We ran transition-state theory on r2SCAN+rVV10 on the reaction SiH3CH3(g) → SiH3* + CH3* (dissociative adsorption; SiH3 goes to the Ge atom and CH3 to the Si atom) at the two atoms of one dimer (bare Si and bare Ge) on 2×1-reconstructed Si(001), otherwise H-terminated (cell cross-section 2.36 nm² parallel to the surface) (remark: this method missed its lab check on barriers) and found that its decadic logarithm of the rate per available site in 1/s, from the gas phase over the barrier, at 1 Torr and 400 °C is -5.3, its decadic logarithm of the rate per available site in 1/s, from the gas phase over the barrier, at 1 Torr and 600 °C is -3.7, its decadic logarithm of the rate per available site in 1/s, from the gas phase over the barrier, at 1 Torr and 800 °C is -2.7, its decadic logarithm of the rate per available site in 1/s, from the gas phase over the barrier, at 1 Torr and 1000 °C is -1.9, its log10 k (s⁻¹) for barrier crossing from the adsorbed state, 400 °C is 1.7 and its log10 k (s⁻¹) for barrier crossing from the adsorbed state, 600 °C is 4.1.
We ran binary-encounter-Bethe (BEB) theory on Hartree-Fock orbitals with an ωB97M-V threshold on gaseous LuH (name: lutetium monohydride) (remark: not checked against measurements; Hartree-Fock's electronic state may differ from DFT's) and found that its σ_max (total electron-impact ionization) is 6.15 Å² and its incident electron energy at maximum ionization cross section is 50 eV.
We ran optB88-vdW//r2SCAN+rVV10 on the reaction O-H* + HfCl4 → O-HfCl3* + HCl on hydroxylated m-ZrO2(-111) surface (4.5 bridging OH/nm²) (cell footprint 1.33 nm²) (remark: r2SCAN+rVV10 missed its lab check on barriers; a higher saddle may lie on the way; an unconfirmed saddle; the saddle covers only part of the step; the saddle may be that of another motion) and found that its transition-state energy relative to the separated reactants is -2.11 eV.
We ran rev-vdW-DF2 on the band of the antisymmetric N-H stretch of weakly hydrogen-bonded NH2 bonded to Si (one mode per cell) at the reacting site before the step N-H* + SiH2I2 → N-SiH2I* + HI on β-Si3N4(0001) with 6.0 NH2 and 6.0 NH per nm² (1.5 nm² cell) (remark: such values missed their lab check in r2SCAN+rVV10) and found that its harmonic frequency is 3492 cm⁻¹.